ordered Sn0.5Ge0.25Si0.25 (space group Cm, monoclinic); PBE+D3; near-Fermi-level density of states (DOS, window half-width ≈ 0.2 eV): 0.384 states/eV per atom; average band velocity magnitude at E_F: 9.021 10⁵ m/s